Task: estimate the r²SCAN+rVV10//rev-vdW-DF2 result for the reaction ZrCpCl3* → Zr(cyclo[CCHCHCHCH])Cl3* + H* on Si-terminated ZrSi2(021) (axes c < a < b) (remark: this method puts whole depositions too far uphill).
Answer: reaction energy for separately adsorbed reactants and products -0.38 eV

Q: What does PBEsol give for P diffusion along the coincidence interface of Cu(111) with Si-terminated 3C-SiC(111) (matched at 13:9 surface cells, rotated by 13.9°, SiC strained by -1.4% and -1.4%) (remark: the same calculation in r2SCAN missed its lab check; an idealized interface)?
A: The activation enthalpy of diffusion in the [1̄01] direction, including any defect formation enthalpy is 2.28 eV and the activation enthalpy of diffusion in the [12̄1] direction, including any defect formation enthalpy is 2.28 eV.

Task: estimate the HSE06 ΔSCF on r²SCAN+rVV10 geometries result for a C atom (in a molecule with no bond to the surface; bonded to H, C and 2 Co) of intact adsorbed dicobalt hexacarbonyl tert-butylacetylene on α-cristobalite SiO2(101) with 4.9 single silanols per nm² (coverage 0.61 per nm²) (remark: not checked against measurements).
Answer: core-level C 1s binding-energy shift (relative to C bonded to H, C and 2 Co in gaseous CCTBA) -0.47 eV

Q: What does optB88-vdW on rev-vdW-DF2 geometries give for an ordered monolayer of the thiol C12H10S (R-SH → RS* + ½ H2, R = biphenyl-4-yl) on pristine Co(0001) (4.76 molecules per nm², 2 per cell) (remark: not checked against measurements; noisy by about 0.05 eV)?
A: The surface work function prior to functionalisation is 5.23 eV.

Q: What does PBEsol ΔSCF on r²SCAN+rVV10 geometries give for an O atom (bonded to 2 Si of the surface) of adsorbed atomic O on amorphous Si₃N₄ terminated with 4.3 F and 4.3 NH per nm² (coverage 0.86 per nm²) (remark: not checked against measurements; one small patch, and a learned potential made the glass; the surface is metastable, as it has a lower form; a bond of the surface opens)?
A: The EB(O 1s) − EB(O 1s of O bonded to 2 H in gas-phase H₂O) is -2.61 eV.

Q: What does DD-PBE0 on HSE06 geometries give for substitutional Ir on the In site in cubic indium oxide (charge +2, spin 1, on the In site with 6 O at a mean 2.18 Å, about Ci symmetry, nucleus: O with 1 Ir at 2.02 Å and 3 In at 2.22 to 2.28 Å, 2.02 Å from the atom with the most spin, mean of 2 alike)?
A: The ¹⁷O isotropic hyperfine coupling constant is -0.29 MHz, the anisotropic part b of the ¹⁷O hyperfine interaction (A∥ = a_iso + 2b) is -2.27 MHz, the eQV_zz/h at the ¹⁷O nucleus is -5.29 MHz and the spin-up minus spin-down electron count in the atom's Voronoi cell is 0.019 electrons.

Task: estimate the LDA result for planar-constrained hexagonal h-ZnO with 25% of the cations replaced by Be (clamped to the wurtzite phase's (0001) plane at -1% biaxial strain, one quasi-random Zn36Be12O48 cell) (remark: not checked against measurements).
Answer: ΔE relative to the wurtzite film 288.2 meV per formula unit

Task: estimate the HSE06 result for the complex formed by a Cd vacancy and substitutional Cl on the Te site in zinc-blende cadmium telluride (in its lowest form at each charge) (remark: not checked against measurements).
Answer: lowest principal value of the elastic dipole tensor for q = +1, EF = E_VBM (positive = expansive) -4.1 eV, intermediate principal value of the force dipole tensor (elastic dipole, positive for dilation of the crystal) in the +1 charge state, EF at the valence band top 0.1 eV and largest elastic dipole eigenvalue at charge +1, Fermi energy at the valence-band maximum (positive if the lattice expands) 1.8 eV

Task: estimate the HSE06 on r²SCAN geometries result for an H atom (neighbours Ga at 1.73 Å (which has 4 O), Zn at 1.82 Å (3 O); nearest O at 2.55 and 2.92 Å) at an O vacancy holding one H (charge +1; as H on metal; the missing O was bonded to 2 Ga and 1 Zn; nearest metals Zn at 1.9 Å, Ga at 2.0 Å, Ga at 2.4 Å, Zn at 3.2 Å and Ga at 3.3 Å) in amorphous gallium zinc oxide with an atomic Ga:Zn ratio of 1:2 (remark: such values missed their lab check, which had only other elements; a learned potential made the glass; the sign means little, as η is near 1).
Answer: ²H quadrupolar coupling constant (C_Q) 0.038 MHz and EFG asymmetry parameter η 0.99

Q: What does dielectric-dependent range-separated hybrid r²SCAN give for OH on Se's site in free-standing monolayer GeSe (puckered) (remark: such values missed their lab check)?
A: The (+1/-1) defect level above the top of the valence band is 1.17 eV, the (+1/-1) defect level below the bottom of the conduction band is 1.48 eV and the position of the +1/-1 defect transition level relative to E_vac is -4.34 eV.

Task: estimate the HSE06 on r²SCAN geometries result for a Ga atom (with a share of the trapped electrons; neighbours O at 1.88, 1.97 and 2.03 Å; nearest metal Ga at 2.52 Å; 1.51 Å from the defect) at an O vacancy with one H 2.2 Å away (charge -1; as H on metal; the missing O was bonded to 3 Ga; the metals nearest to the vacant site are Ga at 1.5 Å, Ga at 1.6 Å, Ga at 2.2 Å, In at 3.2 Å and Ga at 3.4 Å) in amorphous indium gallium oxide with an atomic In:Ga ratio of 1:5 (remark: such values missed their lab check; a learned potential made the glass; metals trap two of the electrons, and in HSE06 such forms are almost never as stable as charge +1).
Answer: ⁷¹Ga quadrupole coupling C_Q (eQV_zz/h) 24.8 MHz and EFG asymmetry parameter η 0.71

Q: What does r²SCAN molecular dynamics give for one impact of a neutral 25 eV He atom on bare Mo(110) surface (incident along the normal, aimed at a point 0.1 Å from the highest Mo atom, on a line that passes 0.10 Å from Mo at the top and 1.47 Å from Mo 2.1 Å below the top, slab at 0 K) (remark: one trajectory, not a mean)?
A: The final kinetic energy of the scattered He atom is 21.53 eV, the scattered He energy normalized to its incident energy is 86.1 %, the angle between the outgoing direction of the reflected He and the surface normal is 13 deg and the angle through which the reflected He projectile is deflected from its original direction is 167 deg.

Task: estimate the rev-vdW-DF2 result for an ordered monolayer of the carboxylic acid C8H8O2 (R-COOH → RCOO* + ½ H2, R = benzyl) on pristine Ag(111) (3.97 molecules per nm², 2 per cell) (remark: not checked against measurements).
Answer: monolayer formation energy per molecule from the uncoated substrate and the vapor (negative values favorable) -0.66 eV, areal reaction energy ΔE/A (uncoated surface and gas as reference, ΔE < 0 favorable) -2.6 eV/nm² and surface work function prior to functionalisation 4.78 eV

Q: What does r²SCAN give for Ni_Si at the Si core of the basal-plane 90° Shockley partial dislocation in silicon carbide (P6₃mc, #186) (4H polytype, Burgers vector 1/3⟨1-100⟩, line along ⟨11-20⟩, glide plane (0001), core structure: glide set, with the single-period reconstruction, one defect per 12.3 Å of line) (remark: not checked against measurements)?
A: The (+2/+1) transition level above the bulk valence band maximum for the defect at the dislocation core is 0.57 eV, the (+1/0) transition level above the bulk valence band maximum for the defect at the dislocation core is 0.82 eV, the (0/-1) transition level above the bulk valence band maximum for the defect at the dislocation core is 1.24 eV, the ε(+1/0) − E_VBM in the bulk is 0.33 eV, the ε(0/-1) − E_VBM in the bulk is 0.77 eV and the ε(-1/-2) − E_VBM in the bulk is 2.13 eV.

Task: estimate the r²SCAN result for an O atom (neighbours Ga at 1.86 Å (which has 4 O), Ga at 1.90 Å (3 O), Ga at 1.92 Å (4 O); 2.38 Å from the defect) at an O vacancy holding one H (charge +1; as H on metal; the missing O was bonded to 2 Ga and 2 Zn; nearest metals Ga at 1.7 Å, Ga at 2.2 Å, Zn at 2.5 Å, Zn at 2.5 Å and Zn at 2.9 Å) in amorphous gallium zinc oxide with an atomic Ga:Zn ratio of 2:1 (remark: not checked against measurements; a learned potential made the glass; without the cell's charged background, about 0.2 eV higher per unit of positive charge; with the core hole its sign may differ).
Answer: O 1s binding energy shift without final-state effects, relative to the O average in the defect-free film 0.41 eV and initial-state O 1s core-level binding energy shift relative to the same atom in the defect-free structure 0.79 eV

Task: estimate the rev-vdW-DF2 result for Ru(cyclo[CH₂CHCHCHCHCH])* on Ru(101̄5) precovered by O (11.8 per nm²) (1.35 nm² cell) (remark: this method missed its lab check on clean surfaces; the layer rearranges into a higher form than its reference, and a lower one may exist; an adsorbate's ring lies on the surface, and has nearly left its metal; the search may have missed a lower arrangement of the layer; it binds differently on the clean surface).
Answer: E_ads − E_ads(clean surface), positive if weaker 1.55 eV

Q: What does ωB97M-V/C-PCM//B3LYP-D4 give for the aqueous oxidation of the Si-As bond of SiH2(OH)-AsH2 (a cluster model of arsenic-doped silicon) by H2SO5 (3 further explicit waters, etchant at 1 mol/L, its parts already together, multistep oxidation) (remark: this method missed its lab check; the change with temperature is unreliable; B3LYP-D4 and ωB97M-V disagree, so the saddle may be misplaced)?
A: The common logarithm of the transition-state theory (TST) rate per bond per second with 1 molar pre-associated etchant at 80 °C is -2.2 and the common logarithm of the transition-state theory (TST) rate per bond per second with 1 molar pre-associated etchant at 130 °C is -1.5.

Task: estimate the LC-ωPBE-D3(BJ)/SMD//B3LYP-D4 with no outer waters result for the aqueous conversion of [Ce(NO3)(H2O)7]²⁺ (capped square antiprismatic, doublet, ligand bound by 2 O) to [Ce(NO3)(H2O)8]²⁺ (capped square antiprismatic, doublet, ligand bound by 1 O) (balanced by liquid water; ligand, in any protonation state: nitrate) (remark: not checked against measurements).
Answer: standard ΔG at 25 °C 17.1 kJ/mol

Q: What does r²SCAN+rVV10 give for TaCl5 adsorbed on fluorinated β-Ga2O3(010), with 2.9 terminal F and 8.7 bridging F per nm² (coverage 0.73 per nm², intact) (remark: not checked against measurements; the surface is metastable, as it has a lower form)?
A: The adsorption energy E_ads (negative = exothermic) is -2.09 eV.

Q: What does HSE06 give for interstitial hydrogen close to the interface of SiO₂ with the (001) face of silicon (model 2) (1.2 Å into the Si from interface 1, bonded to 2 Si at charge +1, bonded to 1 O at charge -1) (remark: one site in one model; this method missed its lab check)?
A: The (+1/0) charge transition level above the Si VBM is 0.56 eV, the separation of the Si conduction-band bottom from the +1/0 charge-state transition level, E_CBM − ε is 0.57 eV, the (+1/0) charge transition level above the VBM of amorphous SiO₂ is 4.32 eV and the trap level (+1/0) below EC of a-SiO₂ is 3.15 eV.

Task: estimate the rev-vdW-DF2 result for CCHCHCCCHCHC adsorbed on Ir(100) (remark: this method missed its lab check).
Answer: E_form using CH₄ gas and H₂ gas as references 7.11 eV

Q: What does optB88-vdW//rev-vdW-DF2 give for the reaction Ru(chd)(CO)2* → Ru(CO)2* + chd* on Al/Ru-terminated RuAl(110) (chd: 1,3-cyclohexadiene) (remark: the same calculation in rev-vdW-DF2 missed its lab check; DFT didn't follow the whole path)?
A: The barrier height from the adsorbed reactant to the transition state is 1.16 eV.

Task: estimate the PBEsol on r²SCAN geometries result for a single Ni interstitial in silicon-rich amorphous SiN:H with 13% H content (charge 0, mean over cells' lowest sites) (remark: not checked against measurements; the glass is a bond-switching model; the glass settled further in some cells).
Answer: incorporation energy with respect to bulk Ni 0.55 eV and solution energy (atomic Ni reference) -4.91 eV

Task: estimate the ωB97X-D3(BJ) result for gaseous CrCp(CO)2(NO)⁺ (doublet, cation of: dicarbonyl(cyclopentadienyl)(nitrosyl)chromium).
Answer: Hirshfeld charge of the chromium atom 0.43 e, charge on the Cp moiety from Hirshfeld population analysis 0.26 e, Hirshfeld charge per carbonyl ligand 0.17 e, Hirshfeld charge on the nitrosyl ligand -0.03 e, Hirshfeld Nα − Nβ for the Cr atom 1.63 and sum of Hirshfeld atomic spin populations over the Cp ligand 0.01